We ran r2SCAN on perovskite gadolinium chromite and found that its bulk modulus is 204 GPa. When cubic Tl2AcSr (Fm-3m) is calculated with r2SCAN, the density is 8.73 g/cm³, the energy above competing phases is 8 meV/atom, the cohesive energy is 2.88 eV/atom and the states at Fermi level is 0.72 per eV per atom. We ran HSE06 on Pr2Mo3O12 (C2/c) and found that its formation energy is -2.52 eV/atom. We ran r2SCAN+rVV10 on the (10-17) face of ilmenite-type sodium niobium oxide (R-3) and found that its surface energy is 0.70 J/m2. When monoclinic Al2Cu2SeS3 (C2) is calculated with r2SCAN, the density-of-states mass of the electrons is 0.27 mₑ, the density-of-states mass of the holes is 1.28 mₑ, the electrons' least distance to the next band, among the states near their edge is 0.24 eV, the electron mass in the lightest direction is 0.26 mₑ, the electron mass in the heaviest direction is 0.30 mₑ and the distance from the electrons' edge to the other spin's is 0.00 eV. We ran HSE06 with spin-orbit coupling where it matters, at 300 K on orthorhombic gallium orthoarsenate (GaAsO4) (C2221) and found that its density-of-states mass of the electrons in HSE06 is 0.47 mₑ. We ran PBEsol on hexagonal HfNi2Si (P63/mmc) and found that its shear modulus is 100 GPa and its Young's modulus is 257 GPa. When beta-barium hexafluorozirconate is calculated with HSE06, the computed band gap is 8.72 eV.